rVV10 gives SbS2 [C2/m] an E_f of -0.33 eV per atom. r2SCAN+D3(BJ) gives HgMoO6Sr2 [I4/m, #87] an ε_s of 121.9. GLLB-SC gives BaFTe2Y [P4/mmm, #123] a m_e* of 0.30 m_e. AM05 gives ordered Na0.5Li0.5BeSb [P-3m1, #164] (+3.6% uniaxial deformation along [11-20]) (remark: without LO-TO splitting) a highest Γ-point phonon frequency of 463 cm⁻¹.